Computed values

B2 YIn (space group Pm-3m) was studied in DFT (r2SCAN), where its highest phonon energy equals 23 meV.
Within PBEsol + SOC, ordered Ta0.5Nb0.5Mn (space group P4/mmm) is found to have a highest phonon energy of 37 meV.